Calculated properties

crystal & space group & case & theory & remark & result \\
\hline
C49 TiSi2 & Cmcm & - & HISS & - & average DOS within approximately ±0.4 eV of the Fermi level 0.202 states/eV per atom \\
HfZrAl4 & No. 216 & neutral vacant hafnium site, 24-atom cell & HSE06 & - & average DOS within approximately ±0.4 eV of the Fermi level 0.330 states/eV per atom \\
Ca5SbP2 & No. 69 & - & r²SCAN+SOC & - & average DOS within approximately ±0.4 eV of the Fermi level 0.272 states/eV per atom \\
Mg15Y & No. 187 & indium at the magnesium position (site 5 of 5), 1 in 30 & rev-vdW-DF2 & - & average DOS within approximately ±0.4 eV of the Fermi level 0.444 states/eV per atom \\
Pd2AgSn & No. 123 & neutral helium interstitial, 32-atom cell & r2SCAN & - & average DOS within approximately ±0.4 eV of the Fermi level 0.437 states/eV per atom \\
SrPdAgSi2 & I-4m2 & - & r2SCAN & - & average DOS within approximately ±0.4 eV of the Fermi level 0.404 states/eV per atom \\
TiNi2Al & P63/mmc & Zn substituting for Al, 1 in 8 & HSE06 & - & average DOS within approximately ±0.4 eV of the Fermi level 0.509 states/eV per atom \\
CsRbHgF6 & No. 156 & neutral cesium self-interstitial, 27-atom cell & PBEsol & - & average DOS within approximately ±0.4 eV of the Fermi level 0.566 states/eV per atom \\
MgAg2Ga5 & No. 55 & zinc at the gallium position (site 2 of 3), 1 in 20 & GAM & - & average DOS within approximately ±0.4 eV of the Fermi level 0.308 states/eV per atom \\
cubic perovskite BaMoO3 & - & selenium at the molybdenum position, 25% Se & rMS-RPBEl & doubtful: the average over energy may be far from the value at the Fermi level itself, and can even change the other way & average DOS within approximately ±0.4 eV of the Fermi level 0.348 states/eV per atom \\
Ti3Pd5 & No. 123 & - & HISS & - & average DOS within approximately ±0.4 eV of the Fermi level 0.427 states/eV per atom \\
SrCaNb2O6 & I-42m & - & optB88-vdW & - & average DOS within approximately ±0.4 eV of the Fermi level 0.286 states/eV per atom \\
Zr2Ti2Fe2As3 & No. 38 & - & PBEsol & - & average DOS within approximately ±0.4 eV of the Fermi level 0.885 states/eV per atom; Hill-averaged shear modulus GH 80.62 GPa; Hill-averaged Young's modulus 210.2 GPa; largest normal-mode wavenumber at the simulation cell's Brillouin-zone center 326.0 cm^-1; Hill-averaged Poisson ratio 0.303; isotropic aggregate VP 6.144 km/s \\
La3Ir2 & No. 148 & strontium at the lanthanum position (10-fold site), 5.56% Sr & PBEsol & - & average DOS within approximately ±0.4 eV of the Fermi level 0.744 states/eV per atom \\
Sc5Co4Ni & No. 123 & ruthenium at the cobalt position (site 1 of 2), 1 in 16 & PBEsol & - & average DOS within approximately ±0.4 eV of the Fermi level 0.557 states/eV per atom; spin polarisation near the Fermi level 8.68 %; total spin moment ms of the cell 3.236 μB; largest on-site spin moment 0.482 μB \\
Ta8PdIr23 & No. 123 & - & HSE06 & - & average DOS within approximately ±0.4 eV of the Fermi level 0.245 states/eV per atom \\
Mg2LaSi2 & No. 123 & neutral vacant silicon site, 40-atom cell & HISS & - & average DOS within approximately ±0.4 eV of the Fermi level 0.255 states/eV per atom \\
PtPdAuBi & No. 216 & neutral vacant bismuth site, 32-atom cell & HSE12 & doubtful & average DOS within approximately ±0.4 eV of the Fermi level 0.304 states/eV per atom \\
Mg3HfPd4 & No. 139 & neutral vacant hafnium site, 32-atom cell & PBEsol & - & average DOS within approximately ±0.4 eV of the Fermi level 0.485 states/eV per atom \\
Y3IrAl3SnGe & No. 143 & neutral carbon interstitial, 27-atom cell & r²SCAN+SOC & - & average DOS within approximately ±0.4 eV of the Fermi level 0.315 states/eV per atom \\
PtTa2S6 & No. 12 & - & LDA & - & average DOS within approximately ±0.4 eV of the Fermi level 0.141 states/eV per atom \\
ScCo4Al8 & I4/mmm & - & LDA & - & average DOS within approximately ±0.4 eV of the Fermi level 0.706 states/eV per atom \\
CoIrSi4 & No. 123 & gold at the iridium position, 1 in 4 & LAK & - & average DOS within approximately ±0.4 eV of the Fermi level 0.258 states/eV per atom \\
TaNi2Au & No. 69 & - & LDA & - & average DOS within approximately ±0.4 eV of the Fermi level 0.804 states/eV per atom \\
Ta2Nb3Ru & No. 65 & - & BEEF-vdW & - & average DOS within approximately ±0.4 eV of the Fermi level 0.789 states/eV per atom \\
Nb3W3Al2 & R32 & - & r2SCAN & - & average DOS within approximately ±0.4 eV of the Fermi level 0.927 states/eV per atom \\
Mo3ReS4Se4 & No. 25 & neutral antisite selenium on the molybdenum sublattice (site 3 of 3), 24-atom cell & BEEF-vdW & - & average DOS within approximately ±0.4 eV of the Fermi level 0.399 states/eV per atom \\
La3CdO4 & Pm-3m & - & HSEsol & - & average DOS within approximately ±0.4 eV of the Fermi level 0.285 states/eV per atom \\
W3Mo3Cr2N8 & No. 156 & antimony at the molybdenum position (site 3 of 3), 11.1% Sb & r2SCAN & doubtful: the cells may be in different spin or electronic states, so their differences needn't come from the stated change & average DOS within approximately ±0.4 eV of the Fermi level 0.338 states/eV per atom; spin polarisation near the Fermi level -14.00 %; total spin moment ms of the cell 5.213 μB; largest on-site spin moment 2.146 μB \\
Ni3Au4 & No. 139 & - & optPBE-vdW & - & average DOS within approximately ±0.4 eV of the Fermi level 1.176 states/eV per atom; spin polarisation near the Fermi level -24.09 %; largest on-site spin moment 0.467 μB \\
Ca2Cu4PtGe3 & No. 115 & neutral antisite platinum on the germanium sublattice (4-fold site), 30-atom cell & r2SCAN & - & average DOS within approximately ±0.4 eV of the Fermi level 0.392 states/eV per atom \\
Ag5Cu4 & No. 107 & neutral vacant silver site (site 1 of 5), 36-atom cell & r2SCAN & - & average DOS within approximately ±0.4 eV of the Fermi level 0.278 states/eV per atom \\